## KSmP$_{2}$S$_{6}$ (P2$_{1}$, no. 4)
r²SCAN results
electronic dielectric constant: 4.70
ε$_{0}$ − ε$_{∞}$: 3.45
refraction index: 2.17
birefringence δ: 0.092
optical reflectivity at photon energies below E$_{g}$: 0.136
electronic polarizability: 32.2 Å³ per formula unit

## Sc$_{2}$AsTe (P6$_{3}$/mmc, no. 194)
PBEsol + spin-orbit coupling results
temperature coefficient of resistivity at 300 K: 0.38 % per K
77 K resistivity: 3.1 μΩ-cm
ρ$_{wire}$ (8 nm, 300 K, best of three axes): 29 μΩ-cm
current-weighted MFP at 300 K: 7.8 nm
transport relaxation time τ$_{tr}$ (Drude model, 300 K): 18 fs
Wiedemann–Franz estimate of κ$_{e}$ at T = 300 K: 30 W/(m·K)